DFT results

crystal, space group, theory, atomic volume [Å³ per atom]
Pt3SSe5, "P3m1, no. 156", PBE+D3(BJ), 19
Mg2Cd2CaZnSe6, Cm, MACE-MPA-0+D3(BJ) (machine-learned potential), 28